ScTaB4 in Immm by r2SCAN => average Bader volume of Sc 8.7 Å^3, average Bader volume of Ta 12.2 Å^3, average Bader volume of B 8.8 Å^3